Simulation summary

formula & functional & remark & d_TS(Zr-F), breaking bond [Å] & r(F···H) of the newly forming bond in the transition structure [Å] & imaginary frequency of the transition state (magnitude, rigid slab) [cm-1] & net QTAIM charge on the adsorbate in the transition state [e] & zero-point energy correction to the forward activation energy [eV] \\
\hline
ZrF2* + H* → ZrF* + HF* on Al-terminated D0₂₃-ZrAl3(110) & rev-vdW-DF2 & the saddle is only one stage's, and another may be higher; DFT didn't follow the whole path & 2.24 & 1.14 & 812 & 0.34 & -0.06 \\